According to HSE, Ba on Hf's site next to Ba on Hf's site in monoclinic HfO2 [P21/c] (remark: the host may rearrange around Ba_Hf(0)) has an E<sub>bind</sub> (neutral pair from neutral constituents, positive if bound) of 1.97 eV. According to r²SCAN, the BaSb<sub>2</sub>Xe<sub>5</sub>F<sub>22</sub>(010) surface [Fmmm, #69] (top layer F, then 4 F, from the bulk band edges) has an electron affinity of 6.29 eV. According to r²SCAN, the Nb<sub>7</sub>Co<sub>6</sub>(0001) surface [R-3m, #166] (top layer 3 Co, then Nb) has a vacuum work function of 4.59 eV. At the r2SCAN+rVV10 with HSE06 band edges level, substitutional erbium on the tin site in 2H-stannic sulfide [P-3m1] shows a number of unpaired electrons outside 4f shells in charge state +1 of 0.00, a number of unpaired electrons outside 4f shells in charge state 0 of 1 and a number of unpaired electrons outside 4f shells in charge state -1 of 0.00. At the r2SCAN with HSE06 band edges level, N on Al's site in wurtzite AlN [P63mc] (in the growth that favours it most) (remark: further charges may be stable) shows an E<sub>form</sub> at the VBM (q = +2) of 5.66 eV, an E<sub>form</sub> at the VBM (q = +1) of 6.94 eV, an E<sub>form</sub> at the VBM (q = 0) of 9.43 eV, an E<sub>form</sub> at the VBM (q = -1) of 12.21 eV, an E<sub>form</sub> at the VBM (q = -2) of 16.07 eV and an E<sub>form</sub> at the VBM (q = -3) of 19.76 eV. At the r2SCAN+rVV10 with HSE06 band edges level, the La<sub>Ba</sub> defect in BaAu<sub>2</sub>SnS<sub>4</sub> [C222<sub>1</sub>, #20] (optimal growth conditions for forming the defect) (remark: further charges may be stable) shows an E<sub>form</sub> at the VBM (q = +1) of 0.38 eV and an E<sub>form</sub> at the VBM (q = -1) of 2.68 eV. According to HSE, the Ni<sub>Ba</sub> defect in tetragonal BaTiO<sub>3</sub> (remark: By its imaginary polar vibration the perfect crystal would distort at 0 K, and these numbers are for the undistorted form) has a zero-phonon line energy E<sub>ZPL</sub> for capture of an electron by the defect with charge +1 of 2.06 eV, an E<sub>rel</sub> (e⁻ capture at q = +1) of 0.93 eV, an average vibrational quantum for electron capture by a centre of charge +1 of 72 meV, a Huang–Rhys factor S (lower bound, electron capture, q = +1) of 12.9, a classical activation energy for non-radiative electron capture by a centre of charge +1 of 0.34 eV and a peak photon energy emitted if electron capture by the +1 charge state is radiative of 1.12 eV. At the r²SCAN level, the Zr<sub>5</sub>AlPb<sub>3</sub>(10-10) surface [P6<sub>3</sub>/mcm, #193] (top layer Pb, then Zr) shows an outward relaxation of surface Pb atoms relative to the slab center of 0.07 Å.